| Formula | Case | Functional | Shortest bond from adsorbate N to surface Mo [Å] |
|---|---|---|---|
| Hf(NEtMe)4 adsorbed on bare Mo(110) | coverage 0.65 per nm², intact | vdW-DF2 | 2.45 |